Computed values

Q: What does rev-vdW-DF2 give for solid Hf2(acac)2(OiPr)6 (molecular crystal, P-1, Z = 1 per primitive cell, hypothetical packing taken from the Zr analogue)?
A: The mean bond length ⟨d(Hf–O)⟩ is 2.083 angstrom, the average bridged Hf–Hf distance is 3.442 angstrom, the closest approach of hydrogen atoms in different molecules is 2.17 angstrom, the shortest intermolecular d(C···H) is 2.86 angstrom and the closest approach of carbon atoms in different molecules is 3.61 angstrom.